Calculated properties

compound  symmetry  theory  result
Ag3F2  C2/m  HSE06  calculated least direct gap 2.92 eV; density 6.96 g/cm³
monoclinic yttrium orthoniobate  P2/c  r2SCAN  bulk modulus 162 GPa